crystal; space group; method; remark; result
Sc-Hf-Zn compound ScHfZn6; Amm2; DFT-r2SCAN; -; DOS at E_F 0.37 per eV per atom
PbPrO2Cl; P21/m; DFT-r2SCAN; -; "valence-band hole effective mass at an angle of 4° to a 1.2 m₀; m_h* (∥ b) 3.0 m₀; hole effective mass m_h* at 4° from the (001) normal 5.4 m₀"
Sc3MoC4 (scandium molybdenum carbide); Immm; DFT-r2SCAN; -; "Drude plasma energy ħΩ_p 3.20 eV; rms Fermi velocity ⟨v_F²⟩^(1/2) 3.87 ×10⁵ m/s; ρ·λ 20.3 ×10⁻¹⁶ Ω m²; min. plasma freq. 1.89 eV; maximum plasma frequency 4.42 eV; ρλ product along the best axis 11.3 ×10⁻¹⁶ Ω m²"
La-Pd-Bi compound LaPd2Bi2; P4/nmm; r2SCAN+rVV10; -; "Drude plasma energy ħΩ_p 3.80 eV; rms Fermi velocity ⟨v_F²⟩^(1/2) 5.61 ×10⁵ m/s; ρ·λ 21.0 ×10⁻¹⁶ Ω m²; min. plasma freq. 3.17 eV; maximum plasma frequency 4.07 eV; ρλ product along the best axis 18.2 ×10⁻¹⁶ Ω m²"
Ba2CuAu3Ge4 (barium copper gold germanide); P-4m2; DFT-r2SCAN; -; "⟨V_Bader⟩(Ba) 24.9 Å³; ⟨V_Bader⟩(Cu) 16.7 Å³; ⟨V_Bader⟩(Au) 25.2 Å³; ⟨V_Bader⟩(Ge) 19.8 Å³"
ordered Cd0.5Zn0.5Se; Pnma; r2SCAN+rVV10; -; "m_h* (∥ b) 0.27 m₀; c-axis hole mass m_h,c 2.2 m₀; a-axis hole mass m_h,a 2.7 m₀"
Lu-Ni-Sn compound Lu2NiSn6; Cmmm; DFT-r2SCAN; metallic, and in good metals electrons carry most of the heat; "bulk-to-shear modulus ratio 1.62; v_l 3.83 km s⁻¹; shear-wave speed c_s 2.23 km s⁻¹; Debye velocity 2.47 km s⁻¹; θ_D 257 K; theoretical minimum κ_L 0.56 W/(m K)"
Tl4TeSe4; C2/m; r2SCAN+rVV10; -; "real part of the dielectric constant at a wavelength of 633 nm 18; dielectric loss factor ε″ at 633 nm wavelength 25"
LaMgPdSn2; I-4m2; DFT-r2SCAN; -; "La 5d contribution to N(E_F) in states per eV per La atom 0.48; La 4f contribution to N(E_F) in states per eV per La atom 0.071; Pd 4d contribution to N(E_F) in states per eV per Pd atom 0.15; Sn 5s contribution to N(E_F) in states per eV per Sn atom 0.019; Sn 5p contribution to N(E_F) in states per eV per Sn atom 0.24"
AuRu2O3F6; Cm; r2SCAN shifted to the HSE06 gap; -; "static index of refraction (electronic only) 2.53; optical permittivity ε_opt 6.42; RI at 589 nm 3.39; long-wavelength birefringence 0.410; birefringence (λ = 589 nm) 0.979; optical absorption edge at 1 μm⁻¹ (direct transitions only) 2.12 eV"
SrCaZnSbAs; Cmc21; r2SCAN+rVV10; -; "modulus of the calcium nuclear quadrupole coupling e²Qq/h 0.774 MHz; Ca NQR frequency ν_NQR (highest line) 0.155 MHz; electric field gradient V_zz at Zn -2.20 ×10²¹ V/m²; η_Q(Zn) 0.60; modulus of the zinc nuclear quadrupole coupling e²Qq/h 6.49 MHz; Zn NQR frequency ν_NQR (highest line) 1.83 MHz"
Y-Zn-Sn compound Y12Zn6Sn; Im-3; DFT-r2SCAN; -; "5p-projected electron count per Sn site in the occupied bands 3.4; DOS-weighted average of E − E_F over occupied Sn 5p states -2.43 eV"
BiAlBr6 (bismuth aluminum bromide); P-1; r2SCAN+rVV10; -; bulk modulus B_0 13 GPa
BaCeAuSe3 (barium cerium gold selenide); Cmcm; r2SCAN+rVV10; -; "centroid of the occupied Au 5d PDOS (E_VBM = 0) -4.51 eV; 4p-projected electron count per Se site in the occupied bands 4.8; centroid of the occupied Se 4p PDOS (E_VBM = 0) -3.15 eV"
Ti4Ni2Pd3; C2/m; DFT-r2SCAN; -; net magnetic moment μ 0.27 μ_B/atom
Mn-Ni-Ga compound MnNiGa2; P4/mmm; DFT-r2SCAN; -; "shortest Mn–Ga bond length 2.59 Å; shortest Ni–Ga bond length 2.59 Å"
PbS2 (lead(IV) sulfide); Pnnm; r2SCAN+rVV10; -; mean atomic volume 27.5 Å3/atom
Ba4LaBi3O12 (barium lanthanum bismuth oxide); Im-3m; DFT-r2SCAN; -; calculated electronic band gap E_g with SOC included 0.00 eV
Co3Pt; I4/mmm; DFT-r2SCAN; -; "C_abs/V of a small sphere in water (400–700 nm) 13 μm²/μm³; C_abs/V of a small sphere in water (700–1350 nm) 3.6 μm²/μm³"
LaCuAgSi2; I-4m2; DFT-r2SCAN; -; "Si–Si nearest-neighbor distance 2.38 Å; shortest Ag–Si bond length 2.53 Å; shortest Cu–Si bond length 2.53 Å; shortest La–Si bond length 3.22 Å"
YbRu2O6; P-31m; DFT-r2SCAN; -; splitting between the top valence band and the next same-spin band 0.38 eV
Ba2TiAs3 (barium titanium arsenide); Cmcm; DFT-HSE06; -; maximum magnitude of the atomic-sphere moment μ(Ti) 0.21 μB
KNb(PO4)2; C2/c; DFT-HSE06; -; "calculated smallest direct band-gap energy E_g,dir 4.37 eV; calculated electronic band gap E_g with SOC included 4.32 eV"
La-Y-Ni compound LaY3Ni2; C2/m; DFT-r2SCAN; -; "3d-projected electron count per Ni site in the occupied bands 8.9; DOS-weighted average of E − E_F over occupied Ni 3d states -2.06 eV"